First-principles data

DFT-PBE run on rhombohedral La2AlRu3 (R-3m) finished: mass per unit volume = 8.736 g/cm³, average nearest-neighbor distance = 2.763 Å, unit cell dimension a = 5.683 Å, length of lattice vector c = 12.40 Å, mean interatomic distance between ruthenium and its 6 nearest neighbouring atoms = 2.774 Å, mean interatomic distance between aluminum and its 6 nearest neighbouring atoms = 2.638 Å
DFT-PBE run on TiWMo2Al12 (P-1) finished: mass per unit volume = 5.057 g/cm³, average nearest-neighbor distance = 2.674 Å, unit cell dimension a = 4.996 Å, unit-cell parameter b = 7.291 Å, length of lattice vector c = 7.422 Å, mean interatomic distance between titanium and its 12 nearest neighbouring atoms = 2.801 Å
DFT-PBE run on Hf2AsO2Br (P21) finished: mass per unit volume = 8.986 g/cm³, average nearest-neighbor distance = 2.272 Å, unit cell dimension a = 5.798 Å, unit-cell parameter b = 5.808 Å, length of lattice vector c = 5.974 Å, angle β between the conventional lattice vectors a and c = 92.39 deg
DFT-PBE run on AlInP2 (P-4m2) finished: mass per unit volume = 3.610 g/cm³, average nearest-neighbor distance = 2.442 Å, mean interatomic distance between indium and its 4 nearest neighbouring atoms = 2.557 Å, mean interatomic distance between aluminum and its 4 nearest neighbouring atoms = 2.404 Å
DFT-PBEsol run on trigonal Al6As2PSb3 (P31m) finished: mass per unit volume = 3.839 g/cm³, average nearest-neighbor distance = 2.482 Å, unit cell dimension a = 7.186 Å, length of lattice vector c = 6.849 Å, mean interatomic distance between arsenic and its 4 nearest neighbouring atoms = 2.516 Å, mean interatomic distance between phosphorus and its 4 nearest neighbouring atoms = 2.425 Å
DFT-PBE run on Al6AgAu (P4/mmm) finished: mass per unit volume = 5.777 g/cm³, average nearest-neighbor distance = 2.872 Å, mean interatomic distance between silver and its 12 nearest neighbouring atoms = 2.873 Å, mean interatomic distance between gold and its 12 nearest neighbouring atoms = 2.873 Å
DFT-PBEsol run on hexagonal Fe3Rh3Si2Ge (P-6) finished: mass per unit volume = 8.457 g/cm³, average nearest-neighbor distance = 2.416 Å, unit cell dimension a = 6.336 Å, length of lattice vector c = 3.417 Å, mean interatomic distance between germanium and its 9 nearest neighbouring atoms = 2.558 Å, mean interatomic distance between silicon and its 9 nearest neighbouring atoms = 2.450 Å
DFT-PBE run on monoclinic Pt4NiPdSi3 (Pm) finished: mass per unit volume = 13.39 g/cm³, average nearest-neighbor distance = 2.411 Å, unit cell dimension a = 6.363 Å, unit-cell parameter b = 3.550 Å, length of lattice vector c = 6.457 Å, angle β between the conventional lattice vectors a and c = 118.9 deg